{"compound": "Cs2BaCaZnSe4", "space_group": "Cm, monoclinic", "system": "+3% biaxial strain parallel to (010)", "method": "r2SCAN", "remark": "without LO-TO splitting", "top zone-centre optical mode [cm^-1]": 254}
{"compound": "CaZnSi", "space_group": "P63/mmc, hexagonal", "method": "r2SCAN", "D(E) averaged from about 0.2 eV below to about 0.2 eV above E_F [states/eV per atom]": 0.205}
{"compound": "Ga2Al4P3As3", "space_group": "P-4m2", "method": "PBEsol", "average volume per atom [Å^3/atom]": 21.5}
{"compound": "LaZnAl", "space_group": "Imm2, orthorhombic", "method": "HSE06", "calculated band-gap energy [eV]": 0.00}
{"compound": "WMoSi2C4", "space_group": "P3m1", "method": "LDA", "D(E) averaged from about 0.2 eV below to about 0.2 eV above E_F [states/eV per atom]": 0.391}
{"compound": "Sr2PtAl", "space_group": "R3m", "method": "MACE-MPA-0 (machine-learned potential)", "average volume per atom [Å^3/atom]": 34.0}
{"compound": "InAl2NAs2", "space_group": "P3m1, trigonal", "system": "-1.5% biaxial strain parallel to (0001)", "method": "r2SCAN", "elastic strain energy [meV per atom]": 5.569, "avg. in-plane stress (+ = tension) [GPa]": -2.951}
{"compound": "Ba2NF", "space_group": "R-3m, rhombohedral", "system": "+2.4% biaxial strain parallel to (0001)", "method": "r2SCAN+D4", "remark": "doubtful", "mean clamped-ion dielectric constant": 4.875, "direction-averaged n(0)": 2.208}
{"compound": "MoPt", "space_group": "P4/mmm, tetragonal", "method": "r2SCAN", "average volume per atom [Å^3/atom]": 15.1}
{"compound": "ZrCo3Si2", "space_group": "P6/mmm", "method": "r2SCAN", "average volume per atom [Å^3/atom]": 12.6}
{"compound": "HgZn3S3Te", "space_group": "P3m1, trigonal", "method": "PBEsol", "remark": "without LO-TO splitting", "top zone-centre optical mode [cm^-1]": 328}
{"compound": "SrPdF6", "space_group": "Fm-3m, cubic", "method": "EV93", "calculated band-gap energy [eV]": 2.33}